bilayer of WSSe (S-W-Se from the bottom) on MoSSe (S-Mo-Se from the bottom) midway between AbA BcB and AbA CaC stacking, anion positions in capital letters, lowest plane first, strained to remove the lattice mismatch; optB86b-vdW (remark: not checked against measurements; sensitive to the choice of valence shells); energy measured from that of the AbA BcB registry: 18.36 meV per unit cell; vertical distance between the nearest atomic planes of adjacent layers: 3.239 Å
bilayer MoSe₂ (0° twist, halfway between AbA BcB and AbA CaC), biaxially strained by -2%, stacking written from the bottom layer up, anion sites capitalized; rev-vdW-DF2 (remark: not checked against measurements; sensitive to the choice of valence shells); energy measured from that of the AbA BcB registry: 15.72 meV per unit cell; vertical distance between the nearest atomic planes of adjacent layers: 3.310 Å
parallel-stacked bilayer MoS₂ in AbA AbA registry, biaxially strained by +2%, stacking written from the bottom layer up, anion sites capitalized; rev-vdW-DF2 (remark: not checked against measurements; sensitive to the choice of valence shells); energy measured from that of the AbA BcB registry: 77.06 meV per unit cell; vertical distance between the nearest atomic planes of adjacent layers: 3.635 Å
bilayer of MoSSe (S-Mo-Se from the bottom) on WSe2 midway between AbA BcB and AbA CaC stacking, anion positions in capital letters, lowest plane first, strained to remove the lattice mismatch; HSE06-D3(BJ) on r²SCAN+rVV10 geometries (remark: not checked against measurements; sensitive to the layer spacing, which this method didn't relax); energy measured from that of the AbA BcB registry: 33.26 meV per unit cell
a parallel bilayer of WSe2 in AbA AbA stacking, sites lettered from the bottom, anions in capitals; optB86b-vdW (remark: not checked against measurements; sensitive to the choice of valence shells); energy measured from that of the AbA BcB registry: 71.20 meV per unit cell; vertical distance between the nearest atomic planes of adjacent layers: 3.800 Å
bilayer WS₂ (0° twist, halfway between AbA BcB and AbA CaC), biaxially strained by -2%, stacking written from the bottom layer up, anion sites capitalized; rev-vdW-DF2 (remark: not checked against measurements; sensitive to the choice of valence shells); energy measured from that of the AbA BcB registry: 14.11 meV per unit cell; vertical distance between the nearest atomic planes of adjacent layers: 3.191 Å